{"formula": "bare monoclinic HfO2(001)", "case": "surface Hf atom (bonded to 6 O, and to O of the adsorbate; 1.2 Å below the adsorbate-free surface's top heavy atom) beside intact adsorbed HCOOH, coverage 0.95 per nm²", "xc": "r2SCAN on r2SCAN+rVV10 geometries", "remark": "the surface is metastable, as it has a lower form; at best metastable, as a reacted form is lower; a bond of the surface opens", "Bader charge of Hf (ground state) [e]": 2.64, "Bader charge of Hf (with the core hole, counting its charge) [e]": 2.79}